DFT results

When the reaction WCl4* + H2 → WHCl3* + HCl on methylated a-SiO2 (SiOCH model, 2.8 Si-CH3/nm², 1.4 OH/nm²) after the reaction O-H* + WCl5 → O-WCl4* + HCl (1.45 nm² supercell, gas pressure 10 Pa) is calculated with transition-state theory on HSE06-D3(BJ)//r2SCAN+rVV10 (remark: not checked against measurements; one patch of a glass that a learned potential made; the reference surface relaxed to a lower form; the slab may have a lower form), the Arrhenius activation energy of the reaction from the adsorbed state (250 °C) is 0.91 eV, the log10 of the rate constant of the reaction from the adsorbed state in s⁻¹ (250 °C) is 0.3, the log10 of the reverse rate constant in s⁻¹ (250 °C) is 8.5, the Arrhenius activation energy of desorption of the gaseous product (250 °C) is 0.30 eV, the log10 of the rate constant of desorption of the gaseous product in s⁻¹ (250 °C) is 11.8 and the log10 of the reaction probability per collision (250 °C) is -11.7.
When the reaction O-H* + SiPh(OMe)3 → O-SiPh(OMe)2* + MeOH (SiPh(OMe)3 = trimethoxy(phenyl)silane) on amorphous Al2O3 with 7.2 OH/nm² (2.22 nm² supercell, gas pressure 10 Pa) is calculated with transition-state theory on optB88-vdW//r2SCAN+rVV10 (remark: r2SCAN+rVV10 missed its lab check on sticking probabilities; a higher saddle may lie on the way; an unconfirmed saddle; from a constrained structure, not a true saddle; one patch of a glass that a learned potential made; the saddle may be that of another motion; the slab has a lower form), the Arrhenius activation energy of the reaction from the adsorbed state (250 °C) is 1.20 eV, the log10 of the rate constant of the reaction from the adsorbed state in s⁻¹ (250 °C) is 0.4, the log10 of the reverse rate constant in s⁻¹ (250 °C) is 0.1 and the log10 of the reaction probability per collision (250 °C) is -4.1.
We ran transition-state theory on rev-vdW-DF2//r2SCAN+rVV10 on the reaction Hf(NMe2)4 → C8H23HfN4* + H* (by C-H scission; Hf(NMe2)4 = tetrakis(dimethylamido)hafnium) at a full inhibitor layer of (tert-butyl)(dimethylamino)dimethylsilane (bound by SiMe2(tBu)(NMe2) → SiC8H20N* + ½ H2; 2.0 per nm²), less one molecule per cell, on bare W(110) (1.48 nm² cell, gas at 10 Pa) (remark: not checked against measurements; an unconfirmed saddle; with estimated vibrations) and found that its Arrhenius activation energy of the reaction from the adsorbed state (250 °C) is 0.34 eV, its log10 of the rate constant of the reaction from the adsorbed state in s⁻¹ (250 °C) is 9.8, its log10 of the reverse rate constant in s⁻¹ (250 °C) is -3.4 and its log10 of the reaction probability per collision (250 °C) is -6.3.
When the reaction [C2H5O]* + MoF6 → F* + [C2H5O]MoF5 at a full inhibitor layer of ethanol (bound by EtOH → C2H5O* + ½ H2; 6.7 per nm²) on clean (100) surface of TiN (1.78 nm² supercell, gas pressure 10 Pa) is calculated with transition-state theory on r2SCAN+rVV10 (remark: not checked against measurements; each molecule is taken to wait as the bound ion; from a constrained structure, not a true saddle; its electronic state is in doubt; the adsorbed precursor is ionized, so this holds only at about one per cell; the top may be a constrained point on the way into the layer; with estimated vibrations), the Arrhenius activation energy of the reaction from the adsorbed state (400 °C) is 1.14 eV and the log10 of the prefactor of the reaction from the adsorbed state in s⁻¹ (400 °C) is 12.2.
We ran transition-state theory on HSE06-D3(BJ)//r2SCAN+rVV10 on the reaction Si-H* + RuO4 → Si-(RuO4·H)* on dimerized Si(100)-(2×1) slab bearing one NH2 per dimer along one side of the row and one H per dimer along the other (1.18 nm² supercell, gas pressure 10 Pa) (remark: r2SCAN+rVV10 missed its lab check on sticking probabilities; a lower path may exist; a lower, reacted state exists; an electron probably moves on adsorption; its electronic state is in doubt) and found that its Arrhenius activation energy of the reaction from the adsorbed state (250 °C) is 0.12 eV and its log10 of the rate constant of the reaction from the adsorbed state in s⁻¹ (250 °C) is 10.8.
We ran transition-state theory on optB88-vdW//r2SCAN+rVV10 on the reaction [C5H4N]* + Ru(PhEt)(Et-chd) → [C5H4N]Ru(PhEt)* + Et-chd (Ru(PhEt)(Et-chd) = (1-ethyl-1,4-cyclohexadiene)(ethylbenzene)ruthenium) at a full inhibitor layer of pyridine (bound by pyridine → C5H4N* + ½ H2; 4.7 per nm²), less one molecule per cell, on bare Cu(111) slab (1.48 nm² supercell, gas pressure 10 Pa) (remark: not checked against measurements; from a constrained structure, not a true saddle; with estimated vibrations) and found that its Arrhenius activation energy of the reaction from the adsorbed state (250 °C) is 2.74 eV, its log10 of the rate constant of the reaction from the adsorbed state in s⁻¹ (250 °C) is -10.5 and its log10 of the reaction probability per collision (250 °C) is -19.6.
We ran transition-state theory on HSE06-D3(BJ)//r2SCAN+rVV10 on the reaction O-H* + MoO2Cl2 → O-MoO2Cl* + HCl at a full inhibitor layer of butanethiol (bound by BuSH + OH* → C4H9S* + H2O; 5.7 per nm²), less one molecule per cell, on wurtzite CoO(0001) with 5.7 bridging OH per nm² (a model of native cobalt oxide) (1.40 nm² supercell, gas pressure 10 Pa) (remark: not checked against measurements; from a constrained structure, not a true saddle; its electronic state is in doubt; the top may be a constrained point on the way into the layer; with estimated vibrations) and found that its Arrhenius activation energy of the reaction from the adsorbed state (400 °C) is 0.39 eV, its log10 of the rate constant of the reaction from the adsorbed state in s⁻¹ (400 °C) is 9.2 and its log10 of the reaction probability per collision (400 °C) is -5.0.
We ran transition-state theory on HSE06-D3(BJ)//r2SCAN+rVV10 on the reaction O-[C6H12BO2]* + Hf(NMe2)4 → O-Hf(NMe2)3* + [C6H12BO2]NMe2 (Hf(NMe2)4 = tetrakis(dimethylamido)hafnium) at a full inhibitor layer of pinacolborane (bound by HBpin + H* → BC6H12O2* + H2; 3.3 per nm²), less one molecule per cell, on amorphous HfO2 with 6.7 OH/nm² (1.19 nm² supercell, gas pressure 10 Pa) (remark: not checked against measurements; from a constrained structure, not a true saddle; one patch of a glass that a learned potential made; the true top may be higher; with estimated vibrations) and found that its Arrhenius activation energy of the reaction from the adsorbed state (250 °C) is 1.58 eV, its log10 of the rate constant of the reaction from the adsorbed state in s⁻¹ (250 °C) is -7.7, its log10 of the reverse rate constant in s⁻¹ (250 °C) is 10.0 and its log10 of the reaction probability per collision (250 °C) is -18.4.
When the reaction O-H* + MoCl5 → O-MoCl4* + HCl at a full inhibitor layer of (dimethylamino)trimethylsilane (bound by SiMe3(NMe2) + H* → SiC3H9* + C2H7N; 2.7 per nm²), less one molecule per cell, on Mo native oxide, modeled as a-MoO3 with 4.1 OH/nm² (1.46 nm² supercell, gas pressure 10 Pa) is calculated with transition-state theory on rev-vdW-DF2//r2SCAN+rVV10 (remark: not checked against measurements; from a constrained structure, not a true saddle; one patch of a glass that a learned potential made; the products lie above the transition state; with estimated vibrations), the Arrhenius activation energy of the reaction from the adsorbed state (400 °C) is 0.64 eV, the log10 of the rate constant of the reaction from the adsorbed state in s⁻¹ (400 °C) is 8.4 and the log10 of the reaction probability per collision (400 °C) is -2.4.
We ran transition-state theory on optB88-vdW//r2SCAN+rVV10 on the reaction [C2H5O]* + MoCl5 → Cl* + [C2H5O]MoCl4* at a full inhibitor layer of ethanol (bound by EtOH → C2H5O* + ½ H2; 5.4 per nm²), less one molecule per cell, on bare Co(0001) slab (1.47 nm² supercell, gas pressure 10 Pa) (remark: not checked against measurements; from a constrained structure, not a true saddle; its electronic state is in doubt; the reference layer relaxed to a lower form; with estimated vibrations) and found that its Arrhenius activation energy of the reaction from the adsorbed state (400 °C) is 1.27 eV, its log10 of the rate constant of the reaction from the adsorbed state in s⁻¹ (400 °C) is 3.7, its log10 of the reverse rate constant in s⁻¹ (400 °C) is 0.4 and its log10 of the forward rate per site in s⁻¹, ignoring the reverse reaction (400 °C) is 3.5.
We ran transition-state theory on r2SCAN+rVV10 on the reaction Mn(EtCp)2 → C14H17Mn* + H* (by C-H scission; Mn(EtCp)2 = bis(ethylcyclopentadienyl)manganese) on bare Ru(0001) slab (1.01 nm² supercell, gas pressure 10 Pa) (remark: this method missed its lab check on sticking probabilities; crowded by its periodic images; the adsorbed molecule has a nearly broken bond) and found that its Arrhenius activation energy of the reaction from the adsorbed state (250 °C) is 0.18 eV, its log10 of the prefactor of the reaction from the adsorbed state in s⁻¹ (250 °C) is 13.1 and its log10 of the rate constant of the reaction from the adsorbed state in s⁻¹ (250 °C) is 11.3.
We ran transition-state theory on rev-vdW-DF2//r2SCAN+rVV10 on the reaction N-H* + Mn(EtCp)2 → N-Mn(EtCp)* + EtCpH (Mn(EtCp)2 = bis(ethylcyclopentadienyl)manganese) on non-crystalline Si3N4 with 4.3 surface NH2 and 4.3 surface NH per square nanometer (1.16 nm² supercell, gas pressure 10 Pa) (remark: this method missed its lab check on sticking probabilities; crowded by its periodic images; includes a change of spin, on which the methods differ by about 1 eV; its edge-sharing tetrahedra may be unusually reactive; one patch of a glass that a learned potential made; the slab has a lower form) and found that its Arrhenius activation energy of the reaction from the adsorbed state (250 °C) is 1.58 eV.
We ran transition-state theory on r2SCAN+rVV10 on the reaction [C2H5O]* + Hf(NMe2)4 → NMe2* + [C2H5O]Hf(NMe2)3 (Hf(NMe2)4 = tetrakis(dimethylamido)hafnium) at a full inhibitor layer of ethanol (bound by EtOH → C2H5O* + H*; 5.1 per nm²) on bare C54-TiSi2(001) (1.57 nm² cell, gas at 10 Pa) (remark: not checked against measurements; a surface atom is drawn up, over an unknown barrier; from a constrained structure, not a true saddle; includes a rearrangement of the surface; the slab has a lower form; the top may be a constrained point on the way into the layer; with estimated vibrations) and found that its Arrhenius activation energy of the reaction from the adsorbed state (250 °C) is 0.94 eV, its log10 of the prefactor of the reaction from the adsorbed state in s⁻¹ (250 °C) is 8.1, its log10 of the rate constant of the reaction from the adsorbed state in s⁻¹ (250 °C) is -1.0 and its log10 of the reaction probability per collision (250 °C) is -15.2.
We ran transition-state theory on rev-vdW-DF2//r2SCAN+rVV10 on the reaction O-H* + Mo(cht)(CO)3 → O-Mo(CO)3(cht·H)* (Mo(cht)(CO)3 = tricarbonyl(cycloheptatriene)molybdenum) on amorphous WO3, OH coverage 4.1 nm⁻² (native WOx model) (1.46 nm² supercell, gas pressure 10 Pa) (remark: this method missed its lab check on sticking probabilities; a lower path may exist; one patch of a glass that a learned potential made) and found that its Arrhenius activation energy of the reaction from the adsorbed state (250 °C) is 0.85 eV, its log10 of the rate constant of the reaction from the adsorbed state in s⁻¹ (250 °C) is 4.4, its log10 of the reverse rate constant in s⁻¹ (250 °C) is 4.0 and its log10 of the forward rate per site in s⁻¹, ignoring the reverse reaction (250 °C) is -3.0.
When the reaction MoOCl3* + H2 → MoHOCl2* + HCl on m-ZrO2(-111), hydroxylated with 4.5 μ2-OH per nm², bearing the product of O-H* + MoOCl4 → O-MoOCl3* + HCl (1.33 nm² supercell, gas pressure 10 Pa) is calculated with transition-state theory on optB88-vdW//r2SCAN+rVV10 (remark: not checked against measurements), the Arrhenius activation energy of the reaction from the adsorbed state (250 °C) is 1.33 eV, the log10 of the rate constant of the reaction from the adsorbed state in s⁻¹ (250 °C) is -1.3, the log10 of the reverse rate constant in s⁻¹ (250 °C) is 10.3 and the log10 of the reaction probability per collision (250 °C) is -14.5.
We ran transition-state theory on r2SCAN+rVV10 on the reaction MoO2Cl2 → MoOCl2* + O* at a full inhibitor layer of aniline (bound by aniline → C6H6N* + ½ H2; 3.9 per nm²) on Mo(110) surface covered by half a monolayer of oxygen on triply coordinated sites in a (2×1) pattern (1.82 nm² supercell, gas pressure 10 Pa) (remark: not checked against measurements; from a constrained structure, not a true saddle; the top may be a constrained point on the way into the layer; with estimated vibrations) and found that its Arrhenius activation energy of the reaction from the adsorbed state (400 °C) is 1.07 eV, its log10 of the prefactor of the reaction from the adsorbed state in s⁻¹ (400 °C) is 11.0, its log10 of the rate constant of the reaction from the adsorbed state in s⁻¹ (400 °C) is 3.0, its log10 of the reverse rate constant in s⁻¹ (400 °C) is 4.6 and its log10 of the forward rate per site in s⁻¹, ignoring the reverse reaction (400 °C) is -6.1.
When the reaction MoOF3* + H2 → MoHOF2* + HF on Cu2O(100) with 5.6 μ-OH/nm² (a copper native-oxide model) bearing the O-MoOF3* product of O-H* + MoOF4 → O-MoOF3* + HF (1.43 nm² supercell, gas pressure 10 Pa) is calculated with transition-state theory on HSE06-D3(BJ)//r2SCAN+rVV10 (remark: not checked against measurements; its electronic state is in doubt; the precursor's own reaction is doubtful), the Arrhenius activation energy of the reaction from the adsorbed state (250 °C) is 1.02 eV, the log10 of the rate constant of the reaction from the adsorbed state in s⁻¹ (250 °C) is 0.3, the log10 of the reverse rate constant in s⁻¹ (250 °C) is 10.5, the Arrhenius activation energy of desorption of the gaseous product (250 °C) is 0.42 eV, the log10 of the rate constant of desorption of the gaseous product in s⁻¹ (250 °C) is 11.2 and the log10 of the reaction probability per collision (250 °C) is -12.2.